Simulation summary

With r²SCAN+rVV10, we obtain for GaMe3 adsorbed on TiN(111), with a full layer of O in the places of the next N, and H on one O in three (molecular adsorption, coverage 1.08 nm⁻²) (remark: an idealized termination) a total Bader charge summed over the adsorbate atoms, net of nuclear charge of 0.01 e and a Φ(with adsorbate) − Φ(without adsorbate) of 0.65 eV. Calculations on CF adsorbed on Rh(211) with rev-vdW-DF2 yield a q$_{Bader}$(ads) of -0.33 e, a work function change upon adsorption at one adsorbate per 1.07 nm² of 0.14 eV and a maximum harmonic vibrational wavenumber of the adsorbate of 1081 cm-1. With rev-vdW-DF2, we obtain for atomic N on Ru(0001) a q$_{Bader}$(ads) of -0.87 e, a work function change upon adsorption at one adsorbate per 1.02 nm² of 0.06 eV and a maximum harmonic vibrational wavenumber of the adsorbate of 534 cm-1. With r²SCAN+rVV10, we obtain for adsorbed B$_2$H$_6$ on a bare α-Al$_2$O$_3$ (0001) surface (molecular adsorption, coverage 0.73 nm⁻²) a total Bader charge summed over the adsorbate atoms, net of nuclear charge of -0.03 e and a ΔE$_{vac}$ on adsorption of -0.25 eV. Calculations on Cp adsorbed on Si-terminated CoSi2(111) precovered with 16.1 Si per nm² (1.12 nm² cell) with rev-vdW-DF2 yield a q$_{Bader}$(ads) of -1.55 e, a change in surface work function after adsorption of -0.75 eV and a maximum harmonic vibrational wavenumber of the adsorbate of 3107 cm-1. With r²SCAN+rVV10, we obtain for BCl$_3$ on AlN(0001) terminated by a 3:1 mix of NH$_2$ and NH$_3$ on the top Al atoms (molecular adsorption, coverage 1.00 nm⁻²) (remark: the slab has an unscreened polarization field) a total Bader charge summed over the adsorbate atoms, net of nuclear charge of -0.06 e and a ΔE$_{vac}$ on adsorption of 1.76 eV. With r²SCAN+rVV10, we obtain for HNMe2 adsorbed on bare Si(100), with buckled dimers (p(2×2)) (coverage 0.85 per nm², intact) a total Bader charge summed over the adsorbate atoms, net of nuclear charge of -0.03 e and a ΔE$_{vac}$ on adsorption of -1.03 eV. Calculations on SiH$_3$SiH$_2$SiH$_2$ on Si-terminated tetragonal MoSi$_2$(112) at an initial Si adatom coverage of 16.9 × 10¹⁴ cm⁻² (surface cell area 1.24 nm²) with rev-vdW-DF2 (remark: the surface itself rearranges; the layer rearranges into a lower form than its reference; the layer has a lower arrangement that the search missed) yield a q$_{Bader}$(ads) of 0.01 e, a change in surface work function after adsorption of -0.20 eV and a maximum harmonic vibrational wavenumber of the adsorbate of 2157 cm-1. With r²SCAN+rVV10, we obtain for WOCl$_4$ adsorbed on a bare TiSi$_2$ (C54) (001) slab (molecular adsorption, coverage 0.64 nm⁻²) (remark: the thin slab distorts; the surface is metastable, as it has a lower form) a total Bader charge summed over the adsorbate atoms, net of nuclear charge of -1.91 e and a Φ(with adsorbate) − Φ(without adsorbate) of 1.27 eV. Calculations on RuCp2 adsorbed on GaN(0001), with NH2 on three in four of the top Ga atoms and NH3 on the rest (molecular adsorption, coverage 0.95 nm⁻²) with r²SCAN+rVV10 (remark: the slab has an unscreened polarization field) yield a total Bader charge summed over the adsorbate atoms, net of nuclear charge of -0.02 e and a ΔE$_{vac}$ on adsorption of -0.06 eV. With r²SCAN+rVV10, we obtain for Sn(NMe2)4 adsorbed on bare W(110) (molecular adsorption, coverage 0.88 nm⁻²) (remark: at best metastable, as a reacted form is lower in r2SCAN+rVV10) a total Bader charge summed over the adsorbate atoms, net of nuclear charge of -0.79 e and a Φ(with adsorbate) − Φ(without adsorbate) of -1.16 eV. With r²SCAN+rVV10, we obtain for octafluorocyclobutane adsorbed on α-cristobalite SiO2(101) with 4.9 single silanols per nm² (coverage 0.61 per nm², intact) a total Bader charge summed over the adsorbate atoms, net of nuclear charge of -0.03 e and a ΔE$_{vac}$ on adsorption of -0.06 eV. Calculations on SiPh(OMe)3 adsorbed on β-Si3N4(0001) with 6.0 F and 6.0 NH per nm² (molecular adsorption, coverage 0.67 nm⁻²) with r²SCAN+rVV10 yield a total Bader charge summed over the adsorbate atoms, net of nuclear charge of 0.04 e and a ΔE$_{vac}$ on adsorption of -0.44 eV. With rev-vdW-DF2, we obtain for surface-bound CH$_3$NCH on aluminum-terminated Al$_3$Ta(110) a q$_{Bader}$(ads) of -0.90 e, a work function change upon adsorption at one adsorbate per 1.4 nm² of -0.40 eV and a maximum harmonic vibrational wavenumber of the adsorbate of 3008 cm-1. Calculations on MeOH adsorbed on bare β-Ga2O3(010) (molecular adsorption, coverage 0.73 nm⁻²) with r²SCAN+rVV10 (remark: the surface is metastable, as it has a lower form) yield a total Bader charge summed over the adsorbate atoms, net of nuclear charge of 0.05 e and a ΔE$_{vac}$ on adsorption of -0.56 eV. Calculations on AsH3 adsorbed on bare Mo(110) (coverage 0.89 per nm², intact) with r²SCAN+rVV10 (remark: at best metastable, as a reacted form is lower in r2SCAN+rVV10) yield a total Bader charge summed over the adsorbate atoms, net of nuclear charge of 0.00 e and a Φ(with adsorbate) − Φ(without adsorbate) of -0.48 eV. Calculations on phenol adsorbed on bare cubic TaN(100), distorted (molecular adsorption, coverage 0.65 nm⁻²) with r²SCAN+rVV10 (remark: the thin slab distorts; the surface is metastable, as it has a lower form) yield a total Bader charge summed over the adsorbate atoms, net of nuclear charge of -0.99 e and a Φ(with adsorbate) − Φ(without adsorbate) of -0.11 eV. With r²SCAN+rVV10, we obtain for AlMe2(OiPr) adsorbed on Ge(100)-(2×1), with one H on each dimer atom (coverage 0.78 per nm², intact) (remark: at best metastable, as a reacted form is lower in r2SCAN+rVV10) a total Bader charge summed over the adsorbate atoms, net of nuclear charge of -0.01 e and a ΔE$_{vac}$ on adsorption of 0.27 eV. With rev-vdW-DF2, we obtain for SiN(C(CH$_3$)(NCH$_3$))(CH$_3$) adsorbed on the Ni termination of δ-Ni$_2$Si(100) (unit cell with b < a < c) (remark: the surface itself rearranges) a q$_{Bader}$(ads) of 0.23 e, a work function change upon adsorption at one adsorbate per 1.05 nm² of -1.47 eV and a maximum harmonic vibrational wavenumber of the adsorbate of 3069 cm-1. Calculations on AlH(Me-amd) adsorbed on Al/Rh-terminated RhAl(110) (Me-amd: N,N'-dimethylacetamidinate) with rev-vdW-DF2 yield a q$_{Bader}$(ads) of 0.94 e, a work function change upon adsorption at one adsorbate per 1.01 nm² of -1.57 eV and a maximum harmonic vibrational wavenumber of the adsorbate of 3053 cm-1. With rev-vdW-DF2, we obtain for Al(iPr-amd)I adsorbed on Al/Co-terminated CoAl(110) (iPr-amd: N,N'-diisopropylacetamidinate) (remark: a bond is so stretched that an adsorbate may be little more than its pieces; some starts fell apart, so it may be short-lived) a q$_{Bader}$(ads) of 0.60 e, a work function change upon adsorption at one adsorbate per 1.6 nm² of -1.13 eV and a maximum harmonic vibrational wavenumber of the adsorbate of 3088 cm-1. With r²SCAN+rVV10, we obtain for MoF$_6$ on 4H-SiC(0001) terminated by one OH group per surface Si atom (molecular adsorption, coverage 1.02 nm⁻²) (remark: the gap nearly closes, so it's sensitive to the cell and method; an idealized termination) a total Bader charge summed over the adsorbate atoms, net of nuclear charge of -0.11 e and a ΔE$_{vac}$ on adsorption of 0.42 eV. Calculations on surface-bound Al(C$_2$H$_5$)Cl on aluminum-terminated RuAl(100) with rev-vdW-DF2 yield a q$_{Bader}$(ads) of 0.28 e, a work function change upon adsorption at one adsorbate per 1.07 nm² of 0.24 eV and a maximum harmonic vibrational wavenumber of the adsorbate of 2983 cm-1. With r²SCAN+rVV10, we obtain for ZrCp(NMe2)3 adsorbed on chlorinated rutile TiO2(110), with 2.6 terminal Cl and 2.6 bridging Cl per nm² (molecular adsorption, coverage 0.87 nm⁻²) (remark: the gap nearly closes, so it's sensitive to the cell and method) a total Bader charge summed over the adsorbate atoms, net of nuclear charge of 0.45 e, a ΔE$_{vac}$ on adsorption of -1.90 eV and a size of the Hirshfeld-partitioned spin moment on the adsorbed species of 0.47 Bohr magnetons.